First-principles data

According to vdW-DF2, MeSO3H adsorbed on bare Mo(110) (coverage 0.89 × 10¹⁴ cm⁻², molecular state) (remark: at best metastable, as a reacted form is lower in r2SCAN+rVV10) has a shortest bond from adsorbate O to surface Mo of 2.50 Å.